DFT (r2SCAN) predicts that intermetallic TiNb<sub>2</sub>Al<sub>9</sub> in Fmmm (at 10 GPa) (remark: without LO-TO splitting) has a top optical phonon of 426 cm⁻¹.